First-principles data

Formula; Case; Method; Remark; tr(ε_∞)/3
monoclinic (P21/c) ZrO2 where Y and Ti occupy 12.5% and 6.25% of the cation sites and compensating vacancies occupy 3.12% of the O sites; unstressed, disorder represented by a single Zr26Y4Ti2O62 quasirandom cell; r2SCAN+rVV10; not checked against measurements; 4.79